| crystal | symmetry | case | theory | remark | result | measured |
|---|---|---|---|---|---|---|
| Ru2ZrN | Cmmm | - | hybrid DFT (HSE06) | - | calculated E_g 0.00 eV | - |
| Ta2Ni4Al5Ge | I4/mmm | - | DFT-PBEsol | - | V/N 13.3 Å³/atom | - |
| Na2LiAu3C6 | R32 | - | DFT (r2SCAN) | - | maximum phonon frequency at Γ (simulation cell) 2027 cm^-1; enthalpy of mixing ΔH_mix from the P-6m2 end members LiAuC2 and NaAuC2 1.802 meV atom⁻¹ | - |
| Cr2GaC | C2/m | - | DFT-PBEsol | doubtful: it relaxed to a cell whose proportions differ from the given one's by over 8% | compression modulus 186 GPa | Cr2GaC (MAX 211): bulk modulus 188 GPa (anvil cell compression) |
| Mg2CdSe2Te | Cmc21 | -3% uniaxial strain along [100], other dimensions held | TASK | - | calculated E_g 3.71 eV | - |
| InGa3PSb2As | Pmm2 | - | hybrid DFT (HSE06) | - | V/N 26.5 Å³/atom | - |
| NbFePtPd | I-4m2 | - | mBEEF | - | formation energy from the elements -0.43 eV/atom | - |
| BaSrCaFeO6 | F-43m | - | r2SCAN+rVV10 | - | net magnetic moment μ 0.40 μ_B/atom | - |
| TaW2Ti2 | I4/mmm | - | MACE-MPA-0 (machine-learned potential) | - | lowest optical phonon frequency at Γ (imaginary shown as negative) 73.52 cm^-1 | - |
| YAlO3 | R-3 | - | DFT-PBEsol | doubtful | m_e* 0.64 m₀ | - |
| Sr2BeSb2 | Cmc2_1 | - | DFT (r2SCAN) | without LO-TO splitting | ω_max(Γ) 485 cm^-1 | - |
| Pt | Fm-3m | -0.5% biaxial strain in the (110) plane | hybrid DFT (HSE06) | - | calculated E_g 0.00 eV | unstrained Pt (Fm-3m): band gap 0 eV (a metal, no gap) |